Simulation summary

- Sr6SeSTe4 [C2/m, #12]: DFT-PBEsol average ε∞ 5.950, direction-averaged n(0) 2.439
- silver antimony diselenide [Pnma, #62]: DFT-PBEsol (remark: doubtful) average ε∞ 15.58, direction-averaged n(0) 3.947
- Cs3WO3F3 [R3]: DFT-PBEsol average ε∞ 2.770, direction-averaged n(0) 1.664, refractive index difference ne − no -0.063
- CdGa2O4 [P-42m]: DFT (LDA) average ε∞ 4.027, direction-averaged n(0) 2.007, refractive index difference ne − no -0.037
- MgHgZnCdTe4 [Cm, #8]: DFT-PBEsol (remark: doubtful) average ε∞ 9.123, direction-averaged n(0) 3.020
- ordered BeTe0.75Se0.25 [Amm2, #38]: DFT-PBEsol average ε∞ 6.912, direction-averaged n(0) 2.629
- cesium rubidium telluride (CsRbTe) [F-43m, #216]: DFT-r2SCAN average ε∞ 3.249, direction-averaged n(0) 1.802, refractive index difference ne − no 0.000
- ordered SrTe0.25S0.75 [Pm-3m, #221]: DFT-PBEsol average ε∞ 5.252, lattice thermal conductivity (κxx + κyy + κzz)/3 at 300 K 4.471 W/(m·K), directionally averaged lattice thermal conductivity at 300 K without isotope scattering 4.512 W/(m·K), direction-averaged n(0) 2.292, refractive index difference ne − no 0.000
- strontium tin lead telluride (SrSnPbTe3) [Imm2, #44], fixed CaSnPbTe3 cell: DFT-PBEsol (remark: doubtful) average ε∞ 20.32, direction-averaged n(0) 4.508
- InBi3Ta4O16 [P1]: r²SCAN+D3(BJ)-ATM average ε∞ 5.465, direction-averaged n(0) 2.338
- rubidium aluminum bromide (RbAlBr6) [P1, #1]: DFT-PBEsol average ε∞ 3.001, direction-averaged n(0) 1.732
- sodium tantalum niobium oxide (Na2TaNbO6) [Imm2, #44]: SOGGA average ε∞ 5.205, direction-averaged n(0) 2.281
- aluminum bismuth oxide (AlBiO3) [C2/m, #12]: DFT-r2SCAN average ε∞ 4.939, direction-averaged n(0) 2.222
- LaBiO2Te [I4mm, #107]: DFT-PBEsol (remark: doubtful: two programs disagree under PBEsol) average ε∞ 10.82, direction-averaged n(0) 3.290
- AlGa3S2Se4 [Cm, #8]: r²SCAN+D4 average ε∞ 4.933, direction-averaged n(0) 2.221
- gold indium selenide (AuInSe2) [P1, #1]: DFT-r2SCAN average ε∞ 7.578, direction-averaged n(0) 2.753
- Mg2Pb2SSe3 [P3m1, #156]: DFT-PBEsol average ε∞ 6.673, direction-averaged n(0) 2.583
- zinc-blende ZnSe [F-43m], at 0.5 GPa: DFT-PBEsol (remark: doubtful) average ε∞ 7.416, direction-averaged n(0) 2.723; vs experimental value: ZnSe (F-43m) at ambient pressure: electronic permittivity = 5.7, refractive index = 2.44 (at 2000 nm, 298 K)
- zinc telluride [P6_3mc, #186]: DFT-PBEsol (remark: doubtful) average ε∞ 9.007, direction-averaged n(0) 3.001; vs experimental value: ZnTe (F-43m): electronic permittivity = 7.28 (300 K), refractive index = 2.7 (n_infinity, electronic long-wavelength limit)
- Li2CdSiS3Te [Cm, #8]: DFT-PBEsol average ε∞ 5.681, direction-averaged n(0) 2.383
- Cs2OsO2F4 [C2/m], +2.4% uniaxial strain along [001], other dimensions held: DFT-PBEsol (remark: doubtful) average ε∞ 2.713, direction-averaged n(0) 1.647
- Li3VS2Se2 [Cmm2, #35]: r²SCAN+D3(BJ)-ATM average ε∞ 3.400, direction-averaged n(0) 1.844
- sodium indium aluminum selenide (Na2InAlSe4) [I-4, #82]: DFT-r2SCAN average ε∞ 4.598, direction-averaged n(0) 2.144, refractive index difference ne − no 0.021
- In3YSb2Te6 [Cm, #8]: DFT-r2SCAN (remark: doubtful) average ε∞ 17.39, direction-averaged n(0) 4.171
- Mg6SSe2Te3 [Pm]: DFT-r2SCAN average ε∞ 4.627, direction-averaged n(0) 2.151
- K4Pb2S2TeSe [Pm]: DFT-PBEsol average ε∞ 5.329, direction-averaged n(0) 2.308
- AgAl3P2Te2 [P-4m2, #115]: DFT-PBEsol (remark: doubtful) average ε∞ 9.060, lattice thermal conductivity (κxx + κyy + κzz)/3 at 300 K 3.063 W/(m·K), κL (⊥ c, 300 K) 4.117 W/(m·K), c-axis κ_lat at 300 K 0.955 W/(m·K), directionally averaged lattice thermal conductivity at 300 K without isotope scattering 3.086 W/(m·K), direction-averaged n(0) 3.010
- AgMgInS3 [Cm]: DFT-PBEsol (remark: doubtful) average ε∞ 6.469, direction-averaged n(0) 2.543
- barium dioxide [Cmcm, #63]: DFT-r2SCAN average ε∞ 2.933, direction-averaged n(0) 1.712; vs experimental value: BaO2 (I4/mmm): refractive index = 1.85 (at 589 nm, greatest principal value)
- InGaAlBAs4 [I-4, #82], fixed InGaAlBP4 cell: SOGGA (remark: doubtful) average ε∞ 12.23, direction-averaged n(0) 3.497
- BaPbC4N4S4 [C2, #5]: DFT-PBEsol average ε∞ 4.467, direction-averaged n(0) 2.114
- Sn2Pt2S7Te [Cm, #8]: DFT-PBEsol (remark: doubtful) average ε∞ 10.23, direction-averaged n(0) 3.199